C-type Y₂O₃, Oᵢ, charge -1, spin 1/2, about C1 symmetry, nucleus: Y with 6 O at 2.24 to 2.30 Å, 4.21 Å from the atom with the most spin | DD-PBE0 on HSE06 geometries (remark: this charge is never the stable one; the isotropic part lacks core polarization) | A_iso(⁸⁹Y): -3.37 MHz | axial component b of the ⁸⁹Y hyperfine tensor (where A∥ = a + 2b): -1.29 MHz